First-principles data

We ran r2SCAN on the (100) surface of Rh6Zn5Si (space group Immm) (ending in Rh6Zn5Si over Rh6Zn5Si) and found that its tensile surface stress τ averaged over in-plane directions is 2.4 N/m.